r2SCAN+rVV10 predicts that a shorted capacitor of tetragonal (P4mm) PbZr0.5Ti0.5O3 (001) between Cr(001) electrodes (17 cation planes thick, ending in PbO, ordered alloy, bcc Cr strained to fit the film, abrupt single-domain model, planes counted from the interface that the polarization points away from) (remark: not checked against measurements) has an out-of-plane polar cation–anion displacement in cation layer 13 of 0.49 Å, an out-of-plane polar cation–anion displacement in cation layer 14 of 0.37 Å, an out-of-plane polar cation–anion displacement in cation layer 15 of 0.44 Å, an out-of-plane polar cation–anion displacement in cation layer 16 of 0.43 Å and an out-of-plane polar cation–anion displacement in cation layer 17 of 0.02 Å. r2SCAN+rVV10 gives a metal-ferroelectric-metal stack of (001)-oriented P4mm PbTiO₃ and Al(001) electrodes at zero bias (16 cation planes thick, ending in TiO2 below and PbO above, fcc Al strained to fit the film, abrupt single-domain model, polarized away from the top interface, planes counted from the interface that the polarization points away from) (remark: not checked against measurements; an electrode reconstructed) an out-of-plane polar cation–anion displacement in cation layer 13 of 0.25 Å, an out-of-plane polar cation–anion displacement in cation layer 14 of 0.14 Å, an out-of-plane polar cation–anion displacement in cation layer 15 of 0.15 Å and an out-of-plane polar cation–anion displacement in cation layer 16 of -0.01 Å.